Calculated properties

We ran PBEsol on rhombohedral Sc2N (0001) in #166 and found that its work function is 4.3 eV.